First-principles data

formula & symmetry & functional & calculated least direct gap [eV] & lab value \\
\hline
LaLuO$_{3}$ & Pnma & HSE06 & 6.37 & optical gap 5.6 eV (perovskite) \\
Ag$_{2}$PdO$_{3}$ & R3c & HSE06 & 1.68 & - \\
Mg(VO)$_{2}$(PO$_{4}$)$_{2}$ & P2$_{1}$/c & r2SCAN+U & 1.77 & - \\
UWO$_{6}$ & P2$_{1}$/c & r2SCAN+U & 2.65 & - \\
NaLiYScSeS$_{3}$ & R3m & HSE06 & 3.30 & - \\
Ce$_{2}$O$_{2}$Se & Pnnm & HSE06 & 2.56 & - \\
Sn3O4 & P42/mbc & HSE06 & 2.44 & - \\
(NO)(PF6) & P1 & HSE06 & 4.94 & - \\
Au$_{2}$InAlTe$_{4}$ & I$\bar{4}$ & HSE06 & 0.63 & - \\
Te$_{2}$Se & C2 & HSE06 & 1.23 & - \\
Au$_{3}$Sn$_{5}$P$_{6}$ & I$\bar{4}$3m & HSE06 & 0.88 & - \\
FeZrTe & F-43m & HSE06 & 2.54 & - \\